Computed values

Zr3S2Se4 (R3), ε = +2% along [0001], all other strain components zero | r²SCAN+D3(BJ) (remark: without LO-TO splitting) | maximum zone-center phonon frequency (no LO-TO splitting) 306 cm-1